Computed values

With DFT-LDA, we obtain for a two-dimensional crystal of 1T-TiSSe (2 layers thick) a Fermi-level density of states of 0.272 states/eV per atom.
With PBE+D3(BJ), we obtain for a two-dimensional crystal of hexagonal NbSSe (space group P63mc) (1L nanosheet) a Fermi-level density of states of 0.967 states/eV per atom.
Calculations on the tetragonal In3AsP2 (110) surface (space group P4mm) (11.3 Å slab) with DFT (PBEsol) yield a Fermi-level density of states of 0.432 states/eV per atom.
Calculations on the rhombohedral scandium niobium carbide ScNbC2 (11-20) surface (space group R-3m) (6.4 Å slab) with rev-vdW-DF2 yield a Fermi-level density of states of 0.165 states/eV per atom.
Calculations on the orthorhombic zirconium titanium nitride ZrTi2N3 (010) surface (space group Immm) (8.8 Å slab) with rev-vdW-DF2 yield a Fermi-level density of states of 0.470 states/eV per atom.
With DFT (PBE), we obtain for the (110) surface of rock-salt HfC (space group Fm-3m) (8.1 Å film) (remark: doubtful) a Fermi-level density of states of 0.406 states/eV per atom.
With PBE+D3(BJ), we obtain for a sheet of TiSnS2Se2 (space group Pm) (1 layer) a Fermi-level density of states of 0.200 states/eV per atom.
Calculations on the gamma-TiCu (001) surface (5.8 Å slab) with DFT-LDA yield a Fermi-level density of states of 2.741 states/eV per atom.
With r2SCAN meta-GGA, we obtain for the B31 NiSi (100) surface (12.7 Å slab) a Fermi-level density of states of 0.416 states/eV per atom.
With DFT (PBE), we obtain for the (10-11) face of hexagonal LiAg3 intermetallic (space group P63/mmc) (10.1 Å slab) a Fermi-level density of states of 0.265 states/eV per atom.
With DFT (PBE), we obtain for the cubic Ni (311) surface (space group Fm-3m) (9.4 Å slab) a Fermi-level density of states of 1.549 states/eV per atom, an electron spin polarization in an energy window around E_F of -80.57 % and a largest on-site spin moment of 0.741 Bohr magnetons.
Calculations on a (111) film of Co (about 10 Å thick, with Pd for the outermost Co) with DFT-LDA yield a Fermi-level density of states of 1.103 states/eV per atom, an electron spin polarization in an energy window around E_F of -65.74 % and a largest on-site spin moment of 1.731 Bohr magnetons.